DFT results

formula & space group & functional & remark & orientationally averaged electronic relative permittivity εr,∞ \\
\hline
tetragonal ordered K0.5Na2.5AuO & No. 139 & PBEsol & doubtful & 5.919 \\